DFT results

Crystal & System & Method & Remark & Result \\
\hline
V_O in amorphous In-Ga-Zn-O (In:Ga:Zn = 2:1:3 at. ratio) & sample of 27 electron-trapping sites, Fermi energy at the conduction band edge & DFT-r2SCAN & a learned potential made the glass; not checked against measurements & fraction of sites where charge state +2 has the lowest formation energy 93 %; fraction of sites where charge state 0 has the lowest formation energy 7 % \\
an O vacancy holding two H in amorphous In-Ga oxide (In:Ga = 1:5) & 8 sampled sites that can trap electrons, Fermi level at the conduction band minimum & DFT-HSE06 & a learned potential made the glass; not checked against measurements & fraction of sites where charge state +2 has the lowest formation energy 62 %; fraction of sites where charge state 0 has the lowest formation energy 38 % \\
an O vacancy holding two H in amorphous In-Ga oxide (In:Ga = 3:1) & 8 sampled sites that can trap electrons, Fermi level at the conduction band minimum & HISS & a learned potential made the glass; not checked against measurements & fraction of sites where charge state +2 has the lowest formation energy 100 % \\
two H at a single O vacancy site in amorphous In Zn oxide with In and Zn in the atomic ratio 5:1 & sample of 6 electron-trapping sites, Fermi energy at the conduction band edge & HSE06 (relaxed in HSE06) & a learned potential made the glass; not checked against measurements & fraction of sites where charge state +2 has the lowest formation energy 100 % \\
pair of H atoms in an O vacancy of amorphous InGaZnO4 (cooling rate 270 K/ps) & sample of 8 electron-trapping sites, Fermi energy at the conduction band edge & HSE06 (relaxed in HSE06) & a learned potential made the glass; not checked against measurements & fraction of sites where charge state +2 has the lowest formation energy 100 % \\
oxygen vacancy in amorphous mixed In–Ga oxide, metal ratio In:Ga = 1:2 & sample of 32 electron-trapping sites, Fermi energy at the conduction band edge & DFT-r2SCAN & a learned potential made the glass; not checked against measurements & fraction of sites where charge state +2 has the lowest formation energy 66 %; fraction of sites where charge state 0 has the lowest formation energy 34 % \\
V_O in amorphous In-Ga-Zn-O (In:Ga:Zn = 3:1:1 at. ratio) & sample of 31 electron-trapping sites, Fermi energy at the conduction band edge & DFT-HSE06 & a learned potential made the glass; not checked against measurements & fraction of sites where charge state +2 has the lowest formation energy 84 %; fraction of sites where charge state 0 has the lowest formation energy 16 % \\
doubly H-occupied O vacancy in amorphous indium gallium zinc oxide (In:Ga:Zn = 1:2:1) & sample of 8 electron-trapping sites, Fermi energy at the conduction band edge & DFT-r2SCAN & a learned potential made the glass; not checked against measurements & fraction of sites where charge state +2 has the lowest formation energy 100 % \\
V_O in amorphous In-Ga-Zn-O (In:Ga:Zn = 2:3:1 at. ratio) & sample of 32 electron-trapping sites, Fermi energy at the conduction band edge & DFT-HSE06 & a learned potential made the glass; not checked against measurements & fraction of sites where charge state +2 has the lowest formation energy 56 %; fraction of sites where charge state 0 has the lowest formation energy 44 % \\
two H at a single O vacancy site in amorphous Ga Zn oxide with Ga and Zn in the atomic ratio 1:2 & sample of 7 electron-trapping sites, Fermi energy at the conduction band edge & HSE06 (relaxed in HSE06) & a learned potential made the glass; not checked against measurements & fraction of sites where charge state +2 has the lowest formation energy 57 %; fraction of sites where charge state 0 has the lowest formation energy 43 % \\
an O vacancy in amorphous In-Ga-Zn oxide (In:Ga:Zn = 5:1:3) & 18 sampled sites that can trap electrons, Fermi level at the conduction band minimum & HSE06 (relaxed in HSE06) & a learned potential made the glass; not checked against measurements & fraction of sites where charge state +2 has the lowest formation energy 94 %; fraction of sites where charge state 0 has the lowest formation energy 6 % \\